Simulation summary

| Formula | Case | Method | Remark | Energy change on moving the solute from a substitutional site in bulk Ag to the segregation site [eV] |
|---|---|---|---|---|
| Ga at the Σ9 (221)[1-10] symmetric tilt grain boundary in fcc Ag | substituting on the most compressed Ag site, one solute atom per 0.76 nm² | r²SCAN | this method missed its lab check | 0.04 |